Q: What does rSCAN give for InAsS4 (I-4, no. 82)?
A: The calculated maximum bandgap in the neighbourhood of the Fermi energy is 2.239 eV and the calculated energy separation between the highest filled and lowest empty states is 2.239 eV.